La1 Mg1 N1 O1 (Pca2_1, #29), (100)-oriented surface, 8.5 Å film
functional: HSE06
electron affinity: 1.4 eV